{"formula": "GaPtSr", "sg": "No. 187", "case": "neutral C interstitial defect, supercell of 24 atoms", "xc": "TASK", "mean density of states in a window of roughly ±0.4 eV centred on E_F [states/eV per atom]": 0.533}
{"formula": "PtRh", "sg": "No. 129", "case": "neutral Rh vacancy, supercell of 32 atoms", "xc": "r²SCAN", "average outward displacement of the defect's nearest neighbors [angstrom]": -0.046, "largest atomic shift in the host crystal [angstrom]": 0.066}
{"formula": "La2AsSe", "sg": "R-3m", "xc": "mTASK", "mean density of states in a window of roughly ±0.4 eV centred on E_F [states/eV per atom]": 0.362}
{"formula": "Ti3Pd5", "sg": "P4/mmm", "case": "Pb substituting for Ti (next to 10 Pd and 4 Ti), 1 in 12", "xc": "BEEF-vdW", "remark": "doubtful: it includes the strain energy of another functional's geometry", "ΔE_sub [eV]": 1.50}
{"formula": "AuRb2Cl", "sg": "No. 166", "case": "(10-10) facet, 5.4 Å slab", "xc": "mBEEF", "remark": "doubtful: it includes the strain energy of another functional's geometry", "surface energy per unit area [J/m2]": 0.22}
{"formula": "Pt3Te8", "sg": "No. 148", "case": "(0001) facet, 10.8 Å slab", "xc": "HSE", "remark": "doubtful: it includes the strain energy of another functional's geometry", "surface energy per unit area [J/m2]": 0.33}
{"formula": "AuNb2", "sg": "No. 129", "case": "(100) facet, 10.1 Å slab", "xc": "HISS+SOC", "mean density of states in a window of roughly ±0.2 eV centred on E_F [states/eV per atom]": 0.593}
{"formula": "Zr6N", "sg": "C2/m", "case": "C substituting for N, 1 in 4", "xc": "HSE", "mean density of states in a window of roughly ±0.4 eV centred on E_F [states/eV per atom]": 0.579}
{"formula": "Nb2Pt3", "sg": "Immm", "case": "(001) surface, 21.2 Å film", "xc": "PET-MAD-S 1.6 (machine-learned potential)", "surface energy per unit area [J/m2]": 2.34}
{"formula": "Y2In3Al3N8", "sg": "P-4", "case": "neutral Y vacancy (site 2 of 2), 32-atom cell, from the pure elements", "xc": "LAK", "remark": "doubtful: it includes the strain energy of another functional's geometry", "defect formation enthalpy ΔH_f [eV]": 8.18}
{"formula": "Mg3PtPd2", "sg": "P4/mmm", "case": "(101) surface, 11.5 Å film", "xc": "vdW-DF-cx", "remark": "doubtful: it includes the strain energy of another functional's geometry", "surface energy per unit area [J/m2]": 1.81}
{"formula": "MoWNb", "sg": "No. 107", "case": "(110) facet, 11.2 Å slab", "xc": "r2SCAN+SOC", "work function [eV]": 4.53}
{"formula": "In2IrO6", "sg": "No. 58", "case": "neutral F interstitial defect, supercell of 36 atoms", "xc": "HSE", "remark": "doubtful: the run may have ended in a false, metastable or unconverged electronic or spin state", "mean density of states in a window of roughly ±0.4 eV centred on E_F [states/eV per atom]": 0.183}
{"formula": "FeZr6As2", "sg": "No. 189", "case": "P-for-As substitution, 1 in every 6 substituted", "xc": "PBEsol+DMFT", "maximum long-time d-shell magnetic moment in the paramagnetic phase [Bohr magnetons]": 0.327, "max. d-shell μ_inst [Bohr magnetons]": 1.786}
{"formula": "InSrGeH", "sg": "No. 156", "xc": "r²SCAN", "stiffness matrix element C44 [GPa]": 32.45, "VRH Poisson's ratio": 0.202, "isotropic aggregate V_P [km/s]": 4.157, "isotropic aggregate V_S [km/s]": 2.540, "θ_D from the mean sound velocity [K]": 298.3}
{"formula": "AuAgV4S8", "sg": "No. 8", "xc": "PET-MAD-S 1.6 (machine-learned potential)", "isotropic aggregate V_S [km/s]": 2.437, "θ_D from the mean sound velocity [K]": 303.3}
{"formula": "IrMnTi4", "sg": "No. 123", "xc": "GGA-PBEsol", "mean density of states in a window of roughly ±0.4 eV centred on E_F [states/eV per atom]": 1.188, "spin polarisation of the electronic states near the Fermi level [%]": -1.85, "largest atomic spin magnetic moment [Bohr magnetons]": 0.097}
{"formula": "Hf4ZrTiS2Se10", "sg": "P1", "xc": "r2SCAN+D3(BJ)", "remark": "doubtful", "electron band mass [m_e]": 0.58}
{"formula": "AlAu3Ba4", "sg": "No. 25", "case": "neutral Al antisite on the Au site (site 2 of 3), supercell of 32 atoms", "xc": "GGA-PBEsol", "mean density of states in a window of roughly ±0.4 eV centred on E_F [states/eV per atom]": 0.812}
{"formula": "InNi4Ca2Sb3", "sg": "No. 115", "case": "neutral Ca vacancy, 30-atom cell, μ_i = μ_i(pure element)", "xc": "HSE", "remark": "doubtful: it includes the strain energy of another functional's geometry", "defect formation enthalpy ΔH_f [eV]": 3.33}
{"formula": "Ni2LaGeSb", "sg": "No. 129", "case": "(110) facet, 8.6 Å slab", "xc": "GGA-PBEsol", "surface energy per unit area [J/m2]": 1.28}
{"formula": "ZnLi4N2", "sg": "No. 166", "case": "(11-20) facet, 5.4 Å slab", "xc": "HSEsol", "calculated energy gap [eV]": 1.99}
{"formula": "AuAgF6", "sg": "P312", "case": "Pd substituting for Ag, 1 in 6", "xc": "r2SCAN+D3(BJ)-ATM", "total spin moment m_s of the cell [Bohr magnetons]": 3, "largest atomic spin magnetic moment [Bohr magnetons]": 0.450}
{"formula": "Pd6ZnIn5", "sg": "C2/m", "case": "(010) surface, 20.5 Å film", "xc": "GGA-PBEsol", "mean density of states in a window of roughly ±0.2 eV centred on E_F [states/eV per atom]": 0.372}